According to r2SCAN meta-GGA, La2MnPt3Si4 (space group #115) has a plasma frequency of 3.04 eV, a rms Fermi velocity of 4.01 ×10⁵ m/s, a resistivity times mean free path of 23.6 ×10⁻¹⁶ Ω m², a lowest plasma frequency of 1.96 eV, a highest plasma frequency of 3.46 eV and a resistivity times mean free path along best axis of 18.7 ×10⁻¹⁶ Ω m².
At the r2SCAN+U+rVV10 level, NaMnPuBr6 (space group #163) shows a distance to the next valence band of its spin of 0.06 eV and a distance to the valence top of the other spin of 0.05 eV.
According to r2SCAN meta-GGA, Sc2Rh2Ga3 (space group #12) has a bulk modulus of 124 GPa.
At the r2SCAN meta-GGA level, Na2MgGeCl6 (space group R3) shows a hole mass (in the ab plane) of 11 m_e and a hole mass (along c) of 3.5 m_e.